DFT results

Compound	Symmetry	System	Theory	Remark	Result
free-standing (110) film of 8 cation layers cut from zinc blende (F-43m) AlN	-	indexed on a 4.4 × 4.4 × 4.4 Å cell, bare	r2SCAN+rVV10	not checked against measurements; the k-mesh can miss a band edge	energy from the valence band maximum to the vacuum level (average of both surfaces) 5.87 eV; mean of the top- and bottom-surface EAs 2.67 eV; calculated band gap (counting any surface states) 3.2 eV
H-Si(110) surface with each top Si atom singly terminated	-	etch step (*Si)(*SiH)SiCl2 + HCl(g) → (*Si)SiCl3 + *SiH2 (HCl breaking the Si-Si chain bond; once the site has reacted with 1 HCl), 1.25 nm² cell	HSE06-D3(BJ)//r2SCAN+rVV10 with a ωB97M-V cluster correction	not checked against measurements	binding energy of the reactant to the surface (negative if bound) -0.18 eV; product energy relative to the separated reactants 0.41 eV
indium zinc oxide (amorphous, 1 In per 1 Zn)	-	O atom (bonded to 2 In and 2 Zn; 2.93 Å from the defect) at an O vacancy (charge 0; the missing O was bonded to 3 In and 1 Zn; nearest metals Zn at 1.8 Å, In at 2.0 Å, In at 2.5 Å, In at 2.7 Å and Zn at 2.8 Å)	r²SCAN	not checked against measurements; a learned potential made the glass; with the core hole its sign may differ	initial-state O 1s core-level binding energy shift relative to the O average in the defect-free film -0.23 eV; defect-induced initial-state shift in the O 1s binding energy of the same atom 0.04 eV
gas-phase ion-pair formation e⁻ + TaCl2(OMe) → TaCl(OMe)⁺ + Cl⁻ + e⁻	-	-	B2GP-PLYP-D3(BJ)//ωB97X-D3(BJ)	not checked against measurements	0 K thermochemical threshold energy 8.37 eV
the gas-phase dissociative electron attachment e⁻ + MoOClI → MoOCl⁻ + I	-	-	CCSD(T)//ωB97X-D3(BJ)	not checked against measurements; some of this molecule's thresholds have a large triples correction; a ground state's spin is unsure	0 K thermochemical threshold energy 1.52 eV
amorphous indium gallium zinc oxide with an atomic ratio of In:Ga:Zn = 2:1:1	-	In atom (bonded to 5 O; 3.04 Å from the defect) at an O vacancy holding one H (charge -1; as H on metal; the missing O was bonded to 1 In and 2 Ga; nearest metals Ga at 1.8 Å, In at 2.1 Å, Ga at 2.7 Å, In at 3.2 Å and Zn at 3.3 Å)	HSE06 on r2SCAN geometries	such values missed their lab check, which had only other elements; a learned potential made the glass; it may ionize in a larger cell; metals trap two of the electrons, and in HSE06 such forms are almost never as stable as charge +1; includes a lasting rearrangement of the glass	indium-115 quadrupolar coupling C_Q 241 MHz
O₃ adsorbed on hydroxylated α-quartz SiO₂(0001) with 9.7 geminal OH groups per nm²	-	coverage 0.70 per nm², intact	r2SCAN+rVV10	-	surface deformation energy 0.09 eV; adsorbate distortion energy 0.00 eV; interaction energy between the deformed adsorbate and the deformed surface -0.36 eV; nonlocal correlation contribution to the adsorption energy (dispersion) -0.14 eV; zero-point vibrational energy difference upon adsorption 0.03 eV; highest harmonic vibrational frequency of the adsorbate 1234 1/cm
GeO₂⁺ → GeO⁺ + O (gas phase)	-	-	ωB97M-V//ωB97X-D3(BJ)	not checked against measurements; unsure, as CCSD(T) disagrees	ΔE of dissociation at 0 K 1.61 eV
the gas-phase ion-pair formation e⁻ + WF3Cl3 → WF2Cl3⁺ + F⁻ + e⁻	-	-	r2SCAN-D4//ωB97X-D3(BJ)	not checked against measurements	0 K thermochemical threshold energy 9.54 eV
perovskite SrHfO3 with 1 Sc for Hf and 1 interstitial H in 8 formula units	-	lowest arrangement found, stress-free, space group P1, pseudocubic axes a ≤ b ≤ c	LDA	the same calculation in r2SCAN+rVV10 missed its lab check	soft-mode frequency (E ∥ a) 222 1/cm; soft TO mode frequency for E ∥ b 241 1/cm; polar soft-mode frequency ωSM along c 127 1/cm; soft-mode fraction of the ionic dielectric tensor component ε_ion,aa 0.20; proportion of the ionic dielectric response along b arising from the soft phonon 0.13; Δε_soft/ε_ion along c 0.09
reaction SiFClBr₂(g) + e⁻ → SiClBr₂⁻(g) + F(g)	-	-	B2GP-PLYP-D3(BJ)//ωB97X-D3(BJ)	not checked against measurements	0 K thermochemical threshold energy 3.40 eV
zinc-blende InP	F-43m	As on In's site	r2SCAN+rVV10	-	number of unpaired electrons in the +2 charge state 0.0; number of unpaired electrons in the +1 charge state 1; number of unpaired electrons in the 0 charge state 0.0; local magnetic moment on the As atom in charge state +1, within its PAW sphere 0.08 Bohr magnetons
MgO	-	S at the O position, net spin 0 μB at charge +4 and 1 μB at charge +3	HSE	one charge is never the lowest (negative U); an unsure charge correction; such values missed their lab check	E(q = +3, Req of q = +4) − E(q = +3, Req of q = +3) 3.12 eV
gas-phase reaction TaF5 + NH3 → TaF4(NH2) + HF	-	-	transition-state theory on CCSD(T)//PBE0-D3(BJ)	not checked against measurements; the saddle lies below the separated products; the barrier from the reactants' complex may be much higher	common logarithm of the pseudo-unimolecular rate constant in s⁻¹ at 200 °C with the co-reactant at 100 Pa -2.4; common logarithm of the pseudo-unimolecular rate constant in s⁻¹ at 300 °C with the co-reactant at 100 Pa -1.4; common logarithm of the pseudo-unimolecular rate constant in s⁻¹ at 400 °C with the co-reactant at 100 Pa -0.8
COH dissociation into OH and atomic C on the Al-terminated (001) surface of θ-CuAl₂	-	-	rev-vdW-DF2	this method missed its lab check	transition-state energy relative to the adsorbed reactant 0.38 eV
gaseous PdF4	-	name: palladium tetrafluoride	r2SCAN-D4//ωB97X-D3(BJ)	not checked against measurements; the double hybrid and the other functionals disagree	vertical IP 12.38 eV
loss of F⁻ from gaseous CFClI⁻ to give CClI	-	-	ωB97M-V//ωB97X-D3(BJ)	not checked against measurements	ΔE of dissociation at 0 K 3.27 eV
the gas-phase ligand exchange MoF6 + SiH3N(CH3)2 → Mo(N(CH3)2)F5 + SiH3F	-	-	ωB97M-V//ωB97X-D3(BJ)	not checked against measurements	ΔrH(298 K) -88.8 kJ mol⁻¹; ΔGr at 1 bar and 100 °C -94.6 kJ mol⁻¹; ΔGr at 1 bar and 200 °C -95.0 kJ mol⁻¹; ΔGr at 1 bar and 300 °C -95.3 kJ mol⁻¹; ΔGr at 1 bar and 400 °C -95.4 kJ mol⁻¹
the gas-phase ion-pair formation e⁻ + In(NH2) → In⁺ + NH2⁻ + e⁻	-	-	B2GP-PLYP-D3(BJ)//ωB97X-D3(BJ)	not checked against measurements	0 K thermochemical threshold energy 8.14 eV
clean Ru(0001) surface	-	surface Ru atom (bonded to 9 Ru, and to N of the adsorbate; 0.1 Å above the adsorbate-free surface's top heavy atom; one of 2 alike) beside the adsorbed product of the step NH2* → NH* + H* (earlier: NH2 is adsorbed alone), coverage 0.99 per nm²	RPBE ΔSCF on r2SCAN+rVV10 geometries	the product may have lower forms	Ru 3d5/2 core-electron binding energy (CEBE) from EF on a scale anchored to one measured line 279.90 eV; XPS chemical shift of Ru 3d5/2 from the substrate component -0.09 eV
initially bare Ag(100), after adsorbing 12.0 Br per nm²	-	removal of one surface atom as AgBr(g), 1.33 nm² cell	r2SCAN+rVV10	not checked against measurements; a rebuilt layer, which a real surface needn't reach; an upper bound	E_removal (easiest site found, any ligands from the surface) 2.56 eV
gas-phase dissociation MoO2(OMe)⁺ → MoO2 + OCH3⁺ (rearranged)	-	-	ωB97M-V//ωB97X-D3(BJ)	not checked against measurements	ΔE of dissociation at 0 K 2.85 eV
dissociative ionization of gaseous AsFBr into AsBr + F⁺ + 2 e⁻ by electron impact	-	-	PBE0-D3(BJ)//ωB97X-D3(BJ)	not checked against measurements	0 K thermochemical threshold energy 21.66 eV
gas-phase dissociative electron attachment e⁻ + MoMeCl5 → MoCl5⁻ + CH3	-	-	PBE0-D3(BJ)//ωB97X-D3(BJ)	not checked against measurements	0 K thermochemical threshold energy -3.70 eV
isolated neutral Mn–Y atom pair	-	lowest electronic state found, relative to the separate atoms	scalar-relativistic MP2	not checked against measurements; less sure, as one determinant describes the pair poorly	interaction energy ΔE_int at 0.7 Å 528.1 eV; interaction energy ΔE_int at 2 Å 2.362 eV
a-InGaZnO₄ model prepared by cooling at 3 K/ps	-	O atom (bonded to 1 In and 2 Ga; 3.50 Å from the defect) at an O vacancy holding two H (charge 0; as two H on metals; the missing O was bonded to 2 In and 1 Zn; nearest metals In at 2.0 Å, In at 2.1 Å, Zn at 2.2 Å, Ga at 2.9 Å and Zn at 3.3 Å)	LAK on r2SCAN geometries	such values missed their lab check; a learned potential made the glass	¹⁷O quadrupolar coupling constant C_Q 4.65 MHz
p(2×1)-O/Mo(110) (0.5 ML, threefold hollow)	-	surface Mo atom (bonded to O and 10 Mo, and to O of the adsorbate; 1.1 Å below the adsorbate-free surface's top heavy atom) beside intact adsorbed H2O, coverage 0.89 per nm²	r2SCAN on r2SCAN+rVV10 geometries	-	Q_Bader of Mo (ground state) 0.50 e; Mo Bader charge (core-hole state, incl. hole charge) 0.07 e
indium zinc oxide (amorphous, 1 In per 2 Zn)	-	In atom (neighbours O at 2.09, 2.16, 2.17 and 2.17 Å; nearest metal Zn at 2.99 Å; 1.67 Å from the defect) with the most spin in its sphere at an O vacancy (charge +1; the missing O was bonded to 2 In and 2 Zn; nearest metals In at 1.7 Å, Zn at 2.2 Å, Zn at 2.5 Å, In at 2.6 Å and Zn at 2.9 Å)	LAK on r2SCAN geometries	a learned potential made the glass; it may ionize in a larger cell; this form is never the stable one in HSE06	local s spin magnetization inside the PAW sphere 0.094 electrons; l = 1 projected spin population in the atom's PAW augmentation sphere 0.091 electrons; nd↑ − nd↓ in the atom's PAW sphere 0.005 electrons
reaction SnCl₂I(g) + e⁻ → SnCl₂⁺(g) + I⁻(g) + e⁻	-	-	B2GP-PLYP-D3(BJ)//ωB97X-D3(BJ)	not checked against measurements	0 K thermochemical threshold energy 7.83 eV
anatase-phase TiO₂ in which 2 Al and 1 Mo replace Ti atoms in a cell of 16 formula units	-	lowest arrangement found, stress-free, space group P-4m2	r2SCAN+rVV10	not checked against measurements	calculated band gap 2.5 eV
S substituting for Co at the coincidence interface of Si-terminated CoSi2(111) with two sheets of graphene	-	most stable site, one solute atom per 1.10 nm², matched at 3:7 surface cells, rotated by 10.9°, graphene strained by 0.1% and 0.1%	r2SCAN+rVV10	an idealized interface, with no sites tried inside the graphene	r_min(S–Si) measured from the solute 2.30 angstrom; r_min(S–C) measured from the solute 2.93 angstrom; Bader charge of the S solute -1.29 e; Voronoi cell volume of the S solute 18.5 Å3
3-layer MoS₂ slab with the stacking sequence AbA BcB CaC	-	sites lettered from the bottom, anions in capitals, doped by two symmetric gates, carriers at 300 K, atoms held fixed	rev-vdW-DF2	not checked against measurements	share of the conduction electrons in layer 1 from the bottom at n2D = 1×10¹³ cm⁻² 0.41; share of the conduction electrons in layer 2 from the bottom at n2D = 1×10¹³ cm⁻² 0.42; share of the conduction electrons in layer 3 from the bottom at n2D = 1×10¹³ cm⁻² 0.17; share of the conduction electrons in layer 1 from the bottom at n2D = 3×10¹³ cm⁻² 0.40; share of the conduction electrons in layer 2 from the bottom at n2D = 3×10¹³ cm⁻² 0.38; share of the conduction electrons in layer 3 from the bottom at n2D = 3×10¹³ cm⁻² 0.22